1. Sr2TaN3 in C2/c: r²SCAN+rVV10 heat of formation -1.4 eV/atom
2. HfTaSe4 in C2/m: r²SCAN+rVV10 cell volume per atom 24 Å³/atom
3. monoclinic tridymite (SiO2) in Cc, phosphorus interstitial: DFT (r2SCAN) (remark: with the framework broken) single-atom phosphorus binding energy in the host -3.25 eV
4. LiMn2Ni9 in P4/mmm: DFT (r2SCAN) ρ 8.16 g/cc, energy relative to the most stable decomposition products 32 meV/atom, atomisation energy per atom 4.26 eV/atom, Fermi-level density of states 0.59 per eV per atom
5. Y3GaO6 in Cmc21: derived from a search for surface states (r²SCAN) surface-to-bulk band gap ratio (semilocal DFT) 91 %
6. BaPdSn3 in I4mm, (112) face: RPBE (remark: on the Pd side of (112), C next to Pd, O to Ba and Sn) RPBE energy barrier for CO2 dissociation from the molecularly adsorbed state 1.47 eV, E_a(CO2(g) dissociative adsorption, RPBE) 1.341 eV, DFT-RPBE transition state energy for dissociative chemisorption of CO2 1.34 eV
7. CuFe2V3O12 in P-1: r²SCAN+U shear modulus 40 GPa, Young's modulus E 106 GPa
8. Ag2BeSiTe4 in I-4: r²SCAN+rVV10 elongation of the Wulff polyhedron 1.08, flatness of the minimum-surface-energy crystal shape 1, area fraction of the dominant facet family in the Wulff shape 56 %, weighted surface energy of the Wulff shape 0.48 J/m², energy of formation of a 5 nm nanocrystal -0.069 eV/atom, Wadell sphericity of the Wulff polyhedron 0.93
9. Ta3W2Mo4 in P-3m1: r²SCAN+rVV10 calculated band gap E_g 0.0 eV
10. Ga3AlN4 in Cm, iron substituting for gallium: the study of a defect in HSE06 (with r²SCAN's lattice and size correction) E_C − E_D (HSE06) 3.58 eV, E_A − E_VBM of the defect (HSE06) 2.87 eV, depth of the deepest CTL from the closest band edge (HSE06 hybrid functional) 0.87 eV
11. La24GaTi7O48 in Cm: hybrid DFT (HSE06) (remark: the magnetic order is undecided) net spin moment 0.0 μ_B/atom
12. ZnSnAsP in I212121, (110) face: DFT (r2SCAN) specific surface energy 0.7 J/m²
13. Mn5Ga2Al in I4/mmm: DFT (r2SCAN) ρ 6.52 g/cc, energy relative to the most stable decomposition products 29 meV/atom, atomisation energy per atom 3.38 eV/atom, Fermi-level density of states 0.49 per eV per atom
14. Ni9O10 in P-1: r²SCAN+U shear modulus 98 GPa, Young's modulus E 250 GPa
15. Y2Be2SiO7 in P-421m: DFT (r2SCAN) heat of formation -3.4 eV/atom
16. Bi2Ga4O9 in Pbam: hybrid DFT (HSE06) smallest vertical energy difference, up to 5 eV, between the electron band and the next band near the conduction band edge in HSE06 0.47 eV
17. K24Ag7LaF48 in P-1: DFT (r2SCAN) cell volume per atom 17 Å³/atom
18. Ta11Ir4 in P42/mnm: DFT (PBEsol) mean E_vac for a set of vacancies 2.91 eV
19. PrAu9Zn3 in C2/m, (001) face: RPBE RPBE-calculated hydrogen adsorption energy ΔE_H* 0.16 eV
20. Mn3Co4Ge in R-3m: DFT (r2SCAN) shear modulus 116 GPa, Young's modulus E 293 GPa
21. NaFeAs2O7 in P21/c: hybrid DFT (HSE06) cell volume per atom 13 Å³/atom
22. Ba3CaCr4(PO4)8 in C2: hybrid DFT (HSE06) heat of formation -2.5 eV/atom
23. Sc31TiAg32 in Im-3m: DFT (r2SCAN) shear modulus 32 GPa, Young's modulus E 85 GPa
24. Co in P4132, dilute Pt solute: DFT (r2SCAN) ΔH_sol(Pt on Co site) -0.40 eV, ΔH_sol(Pt on Co site) at saturation 0.07 eV, volume change per Pt atom substituting for Co 5.5 Å³